Computed values

crystal; symmetry; system; method; remark; result; experiment
SnReSe₄; P6̄m2; +3.6% [112̄0]/[11̄00] shear strain; rev-vdW-DF2; -; "average DOS within approximately ±0.2 eV of the Fermi level 0.556 states/eV per atom; E_strained − E_unstrained 1.683 meV per atom; shear stress component 0.718 GPa"; -
ScVSi₂; Pmma; pressurized to 5 GPa; PBE; -; "lattice constant a 4.097 Å; length of lattice vector b 7.019 Å; unit-cell parameter c 4.083 Å; D_calc 4.301 g/cc; average distance from each atom to its closest neighbor 2.577 Å; smallest first-neighbour distance of vanadium 2.526 Å"; -
Ag₃In₃SnSb; Pm; biaxially strained by +1.2% in the (010) plane; r²SCAN; -; "longest Sb–neighbour distance in the first coordination sphere 3.011 Å; strain component in the direction normal to (010) -1.905 %"; -
MgZnIn₄O₈; F4̄3m; -; r²SCAN; -; calculated minimum vertical band gap 2.042 eV; -
InCu7O4; C2/m; -0.5% uniaxial strain along [001]; r²SCAN; -; calculated minimum vertical band gap 0.791 eV; -
ZrTiSe₄; -; 2D form, in-plane strain: -1%, biaxial; PBEsol; -; "average distance from each atom to its closest neighbor 2.568 Å; thickness d from the bottommost to the topmost atom 3.235 Å; smallest first-neighbour distance of selenium 2.553 Å; longest Se–neighbour distance in the first coordination sphere 2.647 Å"; -
In₃PSb₂; I4̄m2; -; r²SCAN; without LO-TO splitting; top zone-centre optical mode 276 1/cm; -
WTi3Si4; Pmm2; -1.5% uniaxial strain along [001], other dimensions held; r²SCAN; -; "E_strained − E_unstrained 2.584 meV per atom; longitudinal stress in uniaxial tension (+) or compression (−) -3.243 GPa"; -
Mg₃ZnO₄; P4/mmm; pressurized to 5 GPa; HSE06; -; calculated minimum vertical band gap 5.582 eV; -
Au₂BrI; Amm2; biaxially strained by +2% in the (010) plane; r2SCAN+rVV10; doubtful: it includes the strain energy of another functional's geometry; E_strained − E_unstrained 5.245 meV per atom; -
Li₂NbBiO₆; R3̄; +3% [0001] uniaxial strain; PET-OMAD-S (machine-learned potential); -; volume 11.3 Å³ per atom; -
Au2CuIn3Sn6; P3m1; +0.8% biaxial strain in the (0001) plane; PET-OMat-S (machine-learned potential); -; "E_strained − E_unstrained 0.465 meV per atom; mean biaxial stress (tension positive) 0.349 GPa"; -
Ni3Cu3In2; R-3m; -; PBE; -; "D_calc 9.041 g/cc; average distance from each atom to its closest neighbor 2.598 Å; lattice constant a 4.243 Å; unit-cell parameter c 21.08 Å; mean In-site bond distance (CN = 14) 2.784 Å"; -
Al₄Se₃S; P3m1; -; r2SCAN+D3(BJ); -; bulk modulus B_0 32 GPa; -
C; Fd-3m; -; rev-vdW-DF2; -; calculated minimum vertical band gap 5.695 eV; smallest direct gap = 7.3 eV (diamond, Γ25'v to Γ15c)
LuZrNbAl; Pmm2; -; PET-MAD-S 1.6 (machine-learned potential); without LO-TO splitting; top zone-centre optical mode 265 1/cm; -